Compound  Space group  System  Functional  Remark  Result
orthorhombic Ga2Pd3Ni3  Pmmm  -  PBEsol  -  lowest optical-branch frequency at the BZ center (negative for an imaginary mode) 92.81 cm^-1
hexagonal NpI3  P63/m  -  PBEsol  not the ground state  lowest optical-branch frequency at the BZ center (negative for an imaginary mode) 54.95 cm^-1
CoPt6Sn  P4/mmm  -  PBEsol  -  lowest optical-branch frequency at the BZ center (negative for an imaginary mode) 70.30 cm^-1
Fe2CuAlC  P4/mmm  -  PET-OMat-S (machine-learned potential)  -  lowest optical-branch frequency at the BZ center (negative for an imaginary mode) 97.15 cm^-1
tetragonal PtRh2Y3  P4/mmm  -  PET-OMAD-S (machine-learned potential)  -  lowest optical-branch frequency at the BZ center (negative for an imaginary mode) 57.70 cm^-1
cubic PtHf3  Pm-3n  -  HSE06  -  lowest optical-branch frequency at the BZ center (negative for an imaginary mode) 76.38 cm^-1
monoclinic HfIn2MgN4  P2/m  -  PET-MAD-S 1.6 (machine-learned potential)  -  lowest optical-branch frequency at the BZ center (negative for an imaginary mode) 95.81 cm^-1
monoclinic C8H10Sb2  P21/c  -  rVV10  -  lowest optical-branch frequency at the BZ center (negative for an imaginary mode) 49.23 cm^-1
Cs3RbO2  P-4m2  -  LDA  -  lowest optical-branch frequency at the BZ center (negative for an imaginary mode) -28.01 cm^-1
orthorhombic Pd2La3Ge2  Immm  -  PBEsol  -  lowest optical-branch frequency at the BZ center (negative for an imaginary mode) 26.99 cm^-1
tetragonal Cu3Au4  I4/mmm  -  r2SCAN  -  lowest optical-branch frequency at the BZ center (negative for an imaginary mode) 45.39 cm^-1
orthorhombic Pb3PdPt2LaCa2  Amm2  -  r2SCAN  -  lowest optical-branch frequency at the BZ center (negative for an imaginary mode) 57.36 cm^-1
LiYPo2  R-3m  -  PET-MAD-S 1.6 (machine-learned potential)  -  lowest optical-branch frequency at the BZ center (negative for an imaginary mode) 67.45 cm^-1
monoclinic ZrHfS3Se  Pm  -  vdW-DF2  -  lowest optical-branch frequency at the BZ center (negative for an imaginary mode) 51.23 cm^-1
alpha-UNa2O4  -  +1.5% shear strain between [100] and [010]  PBEsol  -  lowest optical-branch frequency at the BZ center (negative for an imaginary mode) 55.67 cm^-1; average electronic part of the relative permittivity 3.833; orientationally averaged refractive index in the long-wavelength limit 1.958
orthorhombic IrNi5Ge3  Amm2  -  MACE-MPA-0 (machine-learned potential)  -  lowest optical-branch frequency at the BZ center (negative for an imaginary mode) 88.15 cm^-1
CdZn3S3Se  Cm  -  PET-OMAD-S+D3(BJ) (machine-learned potential)  -  lowest optical-branch frequency at the BZ center (negative for an imaginary mode) 44.75 cm^-1
tetragonal AuNa2K3O2Te  P-4m2  -  r²SCAN+D3(BJ)-ATM  -  lowest optical-branch frequency at the BZ center (negative for an imaginary mode) 42.12 cm^-1; average electronic part of the relative permittivity 3.311; orientationally averaged refractive index in the long-wavelength limit 1.820
tetragonal Ir5MoSi4  P4/mmm  -  HSE06  -  lowest optical-branch frequency at the BZ center (negative for an imaginary mode) -38.32 cm^-1
orthorhombic GaB2P3  Imm2  -  PET-MAD-S 1.6 (machine-learned potential)  -  lowest optical-branch frequency at the BZ center (negative for an imaginary mode) 159.9 cm^-1
LuAl2GaN4  Cmmm  -  PBEsol  -  lowest optical-branch frequency at the BZ center (negative for an imaginary mode) 128.7 cm^-1
cubic AlScBr6  Fm-3m  -  PET-MAD-S 1.6+D3(BJ) (machine-learned potential)  -  lowest optical-branch frequency at the BZ center (negative for an imaginary mode) -53.31 cm^-1
tetragonal LiLaF4  P4/mmm  -  PBEsol  -  lowest optical-branch frequency at the BZ center (negative for an imaginary mode) -177.9 cm^-1; average electronic part of the relative permittivity 2.434; orientationally averaged refractive index in the long-wavelength limit 1.560; Δn (ne − no) -0.074
Ir2NiSn  P4/mmm  -  r2SCAN  -  lowest optical-branch frequency at the BZ center (negative for an imaginary mode) 92.26 cm^-1